First-principles data

We ran r2SCAN on Bi at a Σ = 13 (320)[001] symmetric tilt GB in face-centred cubic Cu (1 solute atom per 0.69 nm²) (remark: not checked against measurements) and found that its surface binding energy of the solute relative to a substitutional site in bulk Cu, negative for binding, for the site inherited from the cleaved boundary is -3.01 eV.